First-principles data

Task: estimate the r2SCAN result for a Zn atom (bonded to 4 O; 3.45 Å from the defect) at an O vacancy (charge 0; the missing O was bonded to 1 In, 1 Ga and 1 Zn; nearest metals Ga at 1.6 Å, In at 2.4 Å, Zn at 2.5 Å, Zn at 2.8 Å and In at 3.0 Å) in amorphous phase of InGaZnO₄ (270 K/ps quench) (remark: such values missed their lab check; a learned potential made the glass; it may ionize in a larger cell; the sign means little, as η is near 1).
Answer: QCC C_Q for Zn-67 26.3 MHz and ηQ 0.99

Q: What does LAK on r2SCAN geometries give for a Zn atom (bonded to 4 O; 2.60 Å from the defect) at interstitial H (charge -1; as a hydroxyl; nearest metals In at 2.5 Å, Zn at 2.6 Å, In at 2.7 Å, In at 2.9 Å and In at 2.9 Å) in amorphous In-Zn mixed oxide with a molar In-to-Zn ratio of 2:1 (remark: such values missed their lab check; a learned potential made the glass; it may ionize in a larger cell; metals trap two of the electrons, and in HSE06 such forms are almost never as stable as charge +1; includes a lasting rearrangement of the glass)?
A: The QCC C_Q for Zn-67 is 24.6 MHz.

Task: estimate the r2SCAN result for a Zn atom (bonded to 5 O; 3.08 Å from the defect) at an O vacancy (charge +2; the missing O was bonded to 1 In and 2 Zn; nearest metals Zn at 2.2 Å, Zn at 2.3 Å, In at 2.4 Å, Zn at 3.1 Å and In at 3.1 Å) in amorphous oxide with a metal composition of In:Ga:Zn = 2:1:3 (remark: such values missed their lab check; a learned potential made the glass; the sign means little, as η is near 1).
Answer: QCC C_Q for Zn-67 -19.9 MHz and ηQ 0.91

Q: What does LAK on r2SCAN geometries give for a Zn atom (bonded to 4 O; 2.63 Å from the defect) at interstitial H (charge -1; as a hydroxyl; nearest metals Zn at 2.4 Å, Zn at 2.4 Å, Ga at 2.5 Å, Zn at 2.6 Å and Ga at 2.8 Å) in amorphous oxide with a metal composition of In:Ga:Zn = 4:2:3 (remark: such values missed their lab check; a learned potential made the glass; it may ionize in a larger cell; metals trap two of the electrons, and in HSE06 such forms are almost never as stable as charge +1)?
A: The QCC C_Q for Zn-67 is -25.9 MHz.

Q: What does r2SCAN give for a Zn atom (neighbours O at 1.91, 1.98, 2.02 and 2.04 Å; nearest metal Zn at 2.99 Å; 3.75 Å from the defect) at interstitial H (charge +1; as a hydroxyl; nearest metals Zn at 2.4 Å, In at 2.5 Å, In at 2.8 Å, In at 3.0 Å and In at 3.1 Å) in amorphous oxide with a metal composition of In:Ga:Zn = 5:1:3 (remark: such values missed their lab check; a learned potential made the glass)?
A: The QCC C_Q for Zn-67 is 37.4 MHz and the ηQ is 0.43.

Task: estimate the HSE06 on r2SCAN geometries result for a Zn atom (bonded to 5 O; 3.91 Å from the defect) at an O vacancy holding one H (charge -1; as H on metal; the missing O was bonded to 1 In and 3 Zn; nearest metals In at 1.4 Å, Zn at 1.8 Å, Zn at 2.1 Å, Zn at 2.7 Å and Zn at 3.3 Å) in amorphous In-Zn mixed oxide with a molar In-to-Zn ratio of 1:3 (remark: such values missed their lab check; a learned potential made the glass; it may ionize in a larger cell; metals trap two of the electrons, and in HSE06 such forms are almost never as stable as charge +1).
Answer: QCC C_Q for Zn-67 20.4 MHz

Task: estimate the LAK on r2SCAN geometries result for a Zn atom (bonded to 4 O; 3.99 Å from the defect) at an O vacancy (charge +2; the missing O was bonded to 1 In, 1 Ga and 1 Zn; nearest metals Zn at 2.4 Å, In at 2.9 Å, Ga at 3.2 Å, Ga at 3.3 Å and Ga at 3.4 Å) in amorphous oxide with a metal composition of In:Ga:Zn = 1:3:2 (remark: such values missed their lab check; a learned potential made the glass).
Answer: QCC C_Q for Zn-67 37.9 MHz

Task: estimate the r2SCAN result for a Zn atom (with a share of the trapped electrons; neighbours O at 1.96 and 2.07 Å; nearest metal Zn at 2.41 Å; 3.46 Å from the defect) at interstitial H (charge -1; as a hydroxyl; nearest metals Zn at 2.5 Å, Zn at 2.5 Å, Zn at 2.6 Å, Zn at 2.6 Å and Zn at 3.1 Å) in amorphous Ga-Zn mixed oxide with a molar Ga-to-Zn ratio of 1:5 (remark: such values missed their lab check; a learned potential made the glass; metals trap two of the electrons, and in HSE06 such forms are almost never as stable as charge +1; includes a lasting rearrangement of the glass).
Answer: QCC C_Q for Zn-67 39.7 MHz and ηQ 0.51

Task: estimate the HSE06 on r2SCAN geometries result for a Zn atom (bonded to 4 O; 3.90 Å from the defect) at an O vacancy holding one H (charge -1; as H on metal; the missing O was bonded to 1 In, 1 Ga and 2 Zn; nearest metals In at 1.7 Å, In at 2.1 Å, Zn at 2.2 Å, Ga at 2.7 Å and Zn at 3.2 Å) in amorphous oxide with a metal composition of In:Ga:Zn = 1:1:2 (remark: such values missed their lab check; a learned potential made the glass; metals trap two of the electrons, and in HSE06 such forms are almost never as stable as charge +1; includes a lasting rearrangement of the glass).
Answer: QCC C_Q for Zn-67 15.1 MHz

Q: What does HSE06 on r2SCAN geometries give for a Zn atom (bonded to 4 O; 3.33 Å from the defect) at an O vacancy (charge 0; the missing O was bonded to 1 In and 3 Zn; nearest metals Zn at 1.7 Å, Zn at 1.8 Å, Zn at 2.1 Å, In at 2.2 Å and Zn at 2.9 Å) in amorphous In-Zn oxide (In:Zn = 1:5) (remark: such values missed their lab check; a learned potential made the glass; it may ionize in a larger cell)?
A: The QCC C_Q for Zn-67 is 30.2 MHz.

Task: estimate the r2SCAN result for a Zn atom (bonded to 4 O; 3.04 Å from the defect) at an O vacancy (charge +2; the missing O was bonded to 4 In; nearest metals In at 2.1 Å, In at 2.3 Å, In at 2.6 Å, In at 2.7 Å and Zn at 3.0 Å) in amorphous In-Zn mixed oxide with a molar In-to-Zn ratio of 1:1 (remark: such values missed their lab check; a learned potential made the glass; includes a lasting rearrangement of the glass).
Answer: QCC C_Q for Zn-67 14.0 MHz and ηQ 0.53

Q: What does r2SCAN give for a Zn atom (bonded to 3 O; to 4 O without the defect; 3.76 Å from the defect) at interstitial H (charge -1; as a hydroxyl; nearest metals Ga at 2.3 Å, In at 2.7 Å, In at 2.7 Å, Zn at 3.1 Å and In at 3.2 Å) in amorphous oxide with a metal composition of In:Ga:Zn = 3:1:2 (remark: such values missed their lab check; a learned potential made the glass; metals trap two of the electrons, and in HSE06 such forms are almost never as stable as charge +1; includes a lasting rearrangement of the glass)?
A: The QCC C_Q for Zn-67 is 15.5 MHz and the ηQ is 0.50.

Q: What does HSE06 on r2SCAN geometries give for a Zn atom (neighbours O at 1.83, 1.87, 1.96 and 2.31 Å; nearest metal Zn at 2.80 Å; 2.4 Å from the defect) at interstitial H (charge +1; as a hydroxyl; nearest metals Zn at 2.4 Å, Ga at 2.5 Å, In at 2.7 Å, Zn at 2.8 Å and Ga at 3.1 Å) in amorphous In-Ga-Zn oxide (In:Ga:Zn = 2:1:1) (remark: such values missed their lab check; a learned potential made the glass; the sign means little, as η is near 1)?
A: The QCC C_Q for Zn-67 is 44.4 MHz and the ηQ is 0.94.

Q: What does r2SCAN give for a Zn atom (bonded to 4 O; 3.28 Å from the defect) at interstitial H (charge +1; as a hydroxyl; nearest metals Zn at 2.4 Å, Ga at 2.5 Å, Zn at 2.7 Å, Zn at 2.7 Å and Zn at 2.7 Å) in amorphous In-Ga-Zn oxide (In:Ga:Zn = 1:1:4) (remark: such values missed their lab check; a learned potential made the glass; includes a lasting rearrangement of the glass)?
A: The QCC C_Q for Zn-67 is -18.4 MHz and the ηQ is 0.85.

Q: What does HSE06 on r2SCAN geometries give for a Zn atom (bonded to 4 O; 3.51 Å from the defect) at an O vacancy (charge +2; the missing O was bonded to 2 Ga and 1 Zn; nearest metals Ga at 1.8 Å, Zn at 2.0 Å, Ga at 2.7 Å, Zn at 3.0 Å and Zn at 3.5 Å) in amorphous oxide with a metal composition of In:Ga:Zn = 1:3:6 (remark: such values missed their lab check; a learned potential made the glass; includes a lasting rearrangement of the glass)?
A: The QCC C_Q for Zn-67 is 28.9 MHz.

Task: estimate the HSE06 on r2SCAN geometries result for a Zn atom (bonded to 4 O at 1.87 to 2.12 Å) in amorphous oxide with a metal composition of In:Ga:Zn = 3:1:1 (defect-free, quenched sample 3) (remark: such values missed their lab check; a learned potential made the glass).
Answer: QCC C_Q for Zn-67 -32.8 MHz

Task: estimate the LAK on r2SCAN geometries result for a Zn atom (bonded to 4 O; 2.82 Å from the defect) at interstitial H (charge +1; as a hydroxyl; nearest metals Zn at 2.6 Å, Ga at 2.7 Å, Zn at 2.8 Å, Zn at 2.8 Å and In at 2.9 Å) in amorphous oxide with a metal composition of In:Ga:Zn = 5:1:6 (remark: such values missed their lab check; a learned potential made the glass).
Answer: QCC C_Q for Zn-67 15.6 MHz

Task: estimate the r2SCAN result for a Zn atom (neighbours O at 1.98, 2.02 and 2.08 Å; H at 1.59 Å; nearest metal Ga at 2.78 Å; 1.59 Å from the defect) at an O vacancy holding two H (charge 0; as two H on metals; the missing O was bonded to 2 In, 1 Ga and 1 Zn; nearest metals Zn at 1.9 Å, In at 2.2 Å, Ga at 2.3 Å, In at 2.6 Å and Zn at 3.1 Å) in amorphous oxide with a metal composition of In:Ga:Zn = 2:1:2 (remark: such values missed their lab check; a learned potential made the glass; includes a lasting rearrangement of the glass).
Answer: QCC C_Q for Zn-67 30.5 MHz and ηQ 0.50

Task: estimate the LAK on r2SCAN geometries result for a Zn atom (bonded to 4 O; 2.58 Å from the defect) at an O vacancy holding two H (charge +2; as one H on metal and a hydroxyl; the missing O was bonded to 2 In, 1 Ga and 1 Zn; nearest metals Zn at 2.0 Å, Ga at 2.1 Å, In at 2.5 Å, In at 2.9 Å and Ga at 3.2 Å) in amorphous oxide with a metal composition of In:Ga:Zn = 1:2:1 (remark: such values missed their lab check; a learned potential made the glass).
Answer: QCC C_Q for Zn-67 -22.3 MHz